Calculated properties

We ran r²SCAN on an In atom (with a share of the trapped electrons; neighbours O at 2.14, 2.18, 2.22 and 2.47 Å; nearest metal In at 2.93 Å; 1.75 Å from the defect) at an O vacancy (charge 0; the missing O was bonded to 2 In and 1 Zn; nearest metals In at 1.6 Å, In at 1.7 Å, Zn at 2.2 Å, Ga at 3.2 Å and Zn at 3.3 Å) in amorphous InGaZnO4 with a low mass density of 5.24 g cm⁻³ (remark: a learned potential made the glass) and found that its excess s-electron population in the atomic sphere over that of the same atom in the absence of the defect is 0.08.
When an In atom (with a share of the trapped electrons; neighbours O at 2.08, 2.15 and 2.16 Å; nearest metal Zn at 2.74 Å; 1.78 Å from the defect) at an O vacancy holding one H (charge -1; as H on metal; the missing O was bonded to 1 In and 2 Ga; nearest metals Zn at 1.7 Å, In at 1.8 Å, In at 2.3 Å, In at 2.4 Å and Ga at 3.5 Å) in amorphous In-Ga-Zn oxide (In:Ga:Zn = 4:1:1) is calculated with r²SCAN (remark: a learned potential made the glass; metals trap two of the electrons, and in HSE06 such forms are almost never as stable as charge +1), the excess s-electron population in the atomic sphere over that of the same atom in the absence of the defect is 0.12.
We ran r²SCAN on an In atom (with a share of the trapped electrons; neighbours O at 2.14, 2.19, 2.31 and 2.36 Å; nearest metal In at 2.84 Å; 1.7 Å from the defect) at an O vacancy (charge 0; the missing O was bonded to 2 In and 1 Ga; nearest metals In at 1.7 Å, In at 1.7 Å, Ga at 2.6 Å, Ga at 3.1 Å and Ga at 3.3 Å) in amorphous In-Ga oxide (In:Ga = 2:1) (remark: a learned potential made the glass; it may ionize in a larger cell) and found that its excess s-electron population in the atomic sphere over that of the same atom in the absence of the defect is 0.15.
When an In atom (with a share of the trapped electrons; neighbours O at 2.14, 2.24, 2.37, 2.41 and 2.47 Å; nearest metal In at 2.72 Å; 2.52 Å from the defect) at an O vacancy holding one H (charge -1; as H on metal; the missing O was bonded to 2 In and 2 Ga; nearest metals Ga at 1.9 Å, Ga at 2.4 Å, In at 2.5 Å, In at 2.6 Å and In at 2.7 Å) in non-crystalline In-Ga oxide of metal composition In:Ga = 1:2 is calculated with r²SCAN (remark: a learned potential made the glass; metals trap two of the electrons, and in HSE06 such forms are almost never as stable as charge +1), the excess s-electron population in the atomic sphere over that of the same atom in the absence of the defect is 0.12.